crystal	symmetry	case	method	remark	magnetic moment [μB/atom]
Cl3Ti	-	two-dimensional crystal, uniaxial ε = +1% along the shortest lattice translation	WC	-	0.2
MgTi3Co4	R-3m	-	PBEsol	-	0.2
CeGaO3	Pm-3m	-	HSE06	-	0.2
Co5Cu2V	I4/mmm	-	rMS-RPBEl	doubtful	0.8
NbO6TaV	P42nm	spin-polarized, FM	HSE06	-	0.3
Co2Se3	R-3	-	MS-PBEl	-	0.2
Ag2CuNiO4	P2/m	-	MS0	-	0.3
Rh2Si2U	Fmmm	+0.75% (110) biaxial strain	r²SCAN	-	0.0
Ru6CoAu	Pm-3	-	LAK	doubtful	1.4
Ge2SmZn2	I4/mmm	at the lattice parameters of SmAg2Ge2	PBEsol	-	1.2
Al2Co5Ir	Amm2	-	r²SCAN+rVV10	-	1.1
NpPSe	P4/nmm	-	PBEsol+SOC	-	1.0
Cl6CsMnY	P-31c	-	DD-r²SCANH	-	0.6
Mg3Mn3Se2Te4	P3m1	-	PBEsol	-	1.2
anti-ThCr2Si2-type BiGd2O2	-	-	HSE06	-	2.8
CoGe2MnY	I-4m2	-	PBEsol+SOC	-	0.5